Computed values

HSE gives a tetragonal cadmium tin arsenide (110)/tetragonal CdZnTe2(112) [zincblende (110)] heterostructure, coincidence cell 2 (remark: not checked against measurements) a barrier height for holes going from CdSnAs2 to CdZnTe2 of 0.13 eV and a barrier height for electrons going from CdZnTe2 to CdSnAs2 of -1.22 eV.